DFT results

HSEsol predicts that TbHO2(010) (space group P21/m, No. 11) (3.6 Å film) has a calculated band gap of 3.71 eV.
HISS gives a free-standing 2D crystal of GeSSe (space group Pmm2, No. 25) (1 layer) a calculated band gap of 1.94 eV.
DFT-PBEsol gives ZrPd5In4 (space group P4/mmm) a calculated band gap of 0.00 eV.
EV93 gives Al2GaAs2Sb (space group Imm2, No. 44) a calculated band gap of 1.42 eV.